DFT results

| Crystal | System | Theory | Remark | Result |
|---|---|---|---|---|
| beta-silicon nitride | vacancy–Ge defect pair (V_N–Ge_Si), charge 0, spin 1/2, on the N site with 3 Si at a mean 1.73 Å, about Cs symmetry, nucleus: Si with 3 N at 1.72 to 1.74 Å, with the most spin | r2SCAN on HSE06 geometries | - | N↑ − N↓ in the atom's Voronoi cell 0.314 electrons |
| organosilicate glass (SiCOH) with 25% of its bridges as Si-CH₂-Si (Si₃₂C₁₆O₄₈H₃₂ model) | one N2 molecule, at the bottleneck of one simulation cell, in a ring of 8 Si, 2 C and 6 O atoms, centered 1.65 Å from the nearest atom of the unperturbed glass, shortest contact N–H 2.45 Å | PBE0-D3(BJ) on r2SCAN+rVV10 geometries | not checked against measurements; the glass is a bond-switching model | energy barrier for permeation from the gas phase to the highest saddle point on the most favourable path through the glass 0.57 eV; diffusion barrier (highest point on the lowest-barrier path through the glass, relative to the lowest-energy site) 0.85 eV |
| the second intermediate in the aqueous cleavage of the Ge-O bond of Ge(OH)2F-OSiH3 (a cluster model of SiGe's oxide) by H2O2 (keeping its O-O bond) | 3 further explicit waters, etchant at 1 mol/L, associative path; at this point: adduct | B3LYP-D4/C-PCM | - | Ge–O(leaving group) distance 2.047 Å |
| Hf(NH)I adsorbed on Hf/N-terminated HfN(100) | - | rev-vdW-DF2 | the program warned about an electronic state | shortest interfacial Hf–N bond, adsorbate Hf to surface N 2.07 Å; nearest-neighbour distance from adsorbate Hf to surface Hf 3.05 Å; shortest interfacial I–Hf bond, adsorbate I to surface Hf 3.09 Å; shortest interfacial N–Hf bond, adsorbate N to surface Hf 2.13 Å; Hf–I bond distance in the adsorbate 2.88 Å; Hf–N bond distance in the adsorbate 1.98 Å |